DFT results

1. isolated Mg adatom at a close-packed step edge of Cu(100): GGA-PBEsol (remark: the same calculation in r2SCAN+rVV10 missed its lab check on metal adatoms) E_ads at the step foot (vs. free atom, negative = bound) -2.449 eV
2. single Ni adatom at a square-microfacet (A-type) step on the Rh(111) surface: GGA-PBEsol (remark: the same calculation in r2SCAN+rVV10 missed its lab check on metal adatoms) E_ads at the step foot (vs. free atom, negative = bound) -5.327 eV
3. a single In adatom at a B step (with a triangular microfacet) of Hf(0001): RPBE (remark: the same calculation in r2SCAN+rVV10 missed its lab check on metal adatoms) E_ads at the step foot (vs. free atom, negative = bound) -2.980 eV
4. Cu/Zr(0001) (single adatom, B step, triangular microfacet): r2SCAN+rVV10 (remark: this method missed its lab check on metal adatoms; the slab's magnetism may be an artefact) E_ads at the step foot (vs. free atom, negative = bound) -4.273 eV